First-principles data

## Co$_{2}$AgCu (P$\bar{6}$m2, #187)
GGA-PBEsol results
formation enthalpy: 0.3 eV per atom

## ZrMoS$_{4}$ (P$\bar{6}$m2, #187)
rev-vdW-DF2 results
formation enthalpy: -1.2 eV per atom

## Hf$_{3}$MoN$_{2}$ (Imm2, #44)
LDA results
formation enthalpy: -1.3 eV per atom

## CaYScTe$_{2}$Se$_{2}$ (P2/m, #10)
PET-OMat-S (machine-learned potential) results
formation enthalpy: -1.6 eV per atom

## VTaCSi (R3m)
GGA-PBEsol results
formation enthalpy: -0.5 eV per atom

## LuPtGa2 (P4/mmm)
vdW-DF-cx results
remark: doubtful: it includes the strain energy of another functional's geometry
formation enthalpy: -0.7 eV per atom

## ZrPtSe4 (P2/m)
optB88-vdW results
formation enthalpy: -0.8 eV per atom

## NaLiBa$_{2}$As$_{2}$ (P$\bar{6}$2m, #189)
GGA-PBEsol results
remark: doubtful: it includes the strain energy of another functional's geometry
formation enthalpy: -0.9 eV per atom

## TiVGe$_{2}$Si$_{2}$ (C2, #5)
r²SCAN results
remark: doubtful: it includes the strain energy of another functional's geometry
formation enthalpy: -0.3 eV per atom

## Zn$_{3}$Cu$_{2}$O$_{4}$Cl$_{2}$ (I4/mmm, #139)
LDA results
formation enthalpy: -1.0 eV per atom

## In$_{2}$Ga$_{2}$S$_{3}$Se (Pm, #6)
PBE+D3(BJ) results
remark: doubtful: it includes the strain energy of another functional's geometry
formation enthalpy: -0.6 eV per atom

## TaWO$_{4}$ (P$\bar{6}$m2, #187)
rev-vdW-DF2 results
formation enthalpy: -2.2 eV per atom

## Zn$_{2}$SSe (P$\bar{4}$m2, #115)
LDA results
remark: doubtful: it includes the strain energy of another functional's geometry
formation enthalpy: -0.8 eV per atom

## TaTiCo$_{6}$ (P4/mmm, #123)
PET-OMat-S (machine-learned potential) results
formation enthalpy: -0.3 eV per atom

## FeCo$_{7}$ (Pmm2, #25)
MACE-MPA-0 (machine-learned potential) results
formation enthalpy: 0.0 eV per atom

## PtPdGa$_{2}$ (P4/mmm, #123)
AM05 results
formation enthalpy: -0.6 eV per atom

## Na4CaCS (P-6m2)
optB88-vdW results
remark: doubtful: it includes the strain energy of another functional's geometry
formation enthalpy: -0.1 eV per atom

## TlGaSeTe (Fmmm, #69)
GGA-PBEsol results
formation enthalpy: -0.4 eV per atom

## Bi2Sb2P3I3 (Cm)
r²SCAN results
remark: doubtful: it includes the strain energy of another functional's geometry
formation enthalpy: 0.1 eV per atom

## In$_{3}$NPAs (P3m1, #156)
PET-OMAD-S (machine-learned potential) results
formation enthalpy: 0.0 eV per atom

## KSnF$_{3}$ (Pm$\bar{3}$m, #221)
WC results
remark: doubtful: it includes the strain energy of another functional's geometry
formation enthalpy: -2.4 eV per atom

## Nb$_{2}$S$_{5}$ (C2/m, #12)
r²SCAN results
remark: doubtful: it includes the strain energy of another functional's geometry
formation enthalpy: -0.8 eV per atom

## Ge2SbScTe5 (P3m1)
rSCAN results
remark: doubtful: it includes the strain energy of another functional's geometry
formation enthalpy: -0.4 eV per atom

## FeSbI (Pmn2$_{1}$, #31)
SevenNet-0 (machine-learned potential) results
remark: doubtful: it relaxed to a cell whose proportions differ from the given one's by over 8%
formation enthalpy: 0.1 eV per atom

## CuIn$_{5}$O$_{8}$ (F$\bar{4}$3m, #216)
r²SCAN results
formation enthalpy: -1.6 eV per atom

## TaVS$_{5}$ (I4mm, #107)
LDA results
formation enthalpy: -0.5 eV per atom

## Ba$_{4}$Al$_{2}$TaNbO$_{12}$ (I4/mmm, #139)
LDA results
remark: doubtful: it includes the strain energy of another functional's geometry
formation enthalpy: -3.5 eV per atom

## ZrTiSi$_{2}$ (Cmmm, #65)
GGA-PBE results
formation enthalpy: -0.5 eV per atom

## Pt$_{7}$Li (Fm$\bar{3}$m, #225)
r²SCAN+SOC results
formation enthalpy: -0.3 eV per atom

## Pb2CuMgO4 (lead copper magnesium oxide) (P4/mmm, no. 123)
rev-vdW-DF2 results
remark: doubtful: it includes the strain energy of another functional's geometry
formation enthalpy: -1.1 eV per atom

## MoWSe4, sheet
r²SCAN results
remark: doubtful: it includes the strain energy of another functional's geometry
formation enthalpy: -0.7 eV per atom

## Cd2SeTe (P4/nmm), started as P4/nmm
r²SCAN+rVV10 results
formation enthalpy: -0.5 eV per atom